Computed values

SevenNet-0 (machine-learned potential) predicts that Mg2HfGeO6 [R3] has an average volume per atom of 10.9 Å³/atom.